Calculated properties

## transition state of the gas-phase protolysis Si(CH3)3(N(CH3)2) + CH3C(O)OH → Si(CH3)2(N(CH3)2)(OC(CH3)(O)) + CH4, singlet pathway
ωB97X-D3(BJ) results
breaking silicon–carbon bond distance: 2.15 Å
Mayer bond order of the breaking Si–C bond: 0.62
breaking hydrogen–oxygen bond distance: 1.32 Å
Mayer bond order of the breaking H–O bond: 0.38
r_Si–O (forming bond): 2.16 Å
forming-bond Si-O Mayer BO: 0.46

## the gas-phase ligand exchange SiHCl(CH2CH3)2 + Zn(C2H5)2 → SiH(CH2CH3)3 + Zn(C2H5)Cl
ωB97X-D3(BJ) results
distance between the newly bonded Si and C atoms in the first product: 1.88 Å
MBO of the newly formed Si–C bond in product 1: 1.08
Hirshfeld atomic charge of silicon in product 1: 0.34 e
Zn–Cl internuclear separation for the new bond in the second-listed product: 2.11 Å
Mayer bond order (MBO) of the newly formed Zn–Cl bond in the second product: 1.02
Hirshfeld charge on Zn in the second product: 0.50 e

## transition state of the gas-phase protolysis SiCl(CH3)2(N(CH3)2) + HCl → SiCl2(CH3)(N(CH3)2) + CH4, singlet pathway
ωB97X-D3(BJ) results
breaking silicon–carbon bond distance: 2.20 Å
Mayer bond order of the breaking Si–C bond: 0.57
breaking hydrogen–chlorine bond distance: 1.80 Å
Mayer bond order of the breaking H–Cl bond: 0.30
r_Si–Cl (forming bond): 2.74 Å
forming-bond Si-Cl Mayer BO: 0.40

## TS of the protolysis Si(CH$_{3}$)$_{4}$(g) + PH$_{3}$(g) → CH$_{3}$Si(CH$_{3}$)$_{2}$PH$_{2}$(g) + CH$_{4}$(g), singlet pathway
ωB97X-D3(BJ) results
breaking silicon–carbon bond distance: 2.21 Å
Mayer bond order of the breaking Si–C bond: 0.52
breaking hydrogen–phosphorus bond distance: 1.96 Å
Mayer bond order of the breaking H–P bond: 0.33
r_Si–P (forming bond): 2.73 Å
forming-bond Si-P Mayer BO: 0.44

## intermediate in the aqueous oxidation of the Si-C bond of Si(OH)2F-CH3 (a cluster model of a low-k organosilicate) by HO2⁻, 3 further explicit waters, etchant at 1 mol/L, multistep oxidation; at this point: adduct
B3LYP-D4/C-PCM results
silicon–carbon separation along the bond to the leaving group: 1.877 Å

## gas-phase reaction SiH(CH$_{3}$)$_{2}$(OH) + H$_{2}$O → SiH(CH$_{3}$)(OH)$_{2}$ + CH$_{4}$
ωB97X-D3(BJ) results
first reactant's reacting Si–C bond length: 1.86 Å
Mayer bond order in reactant 1 of the Si–C bond involved in the reaction: 1.12
q$_{Hirshfeld}$(Si) in the first reactant: 0.41 e
bond distance d(H–O) (reactant 2, reacting bond): 0.96 Å
Mayer bond order (MBO) of the reactive H–O bond in the second reactant: 1.00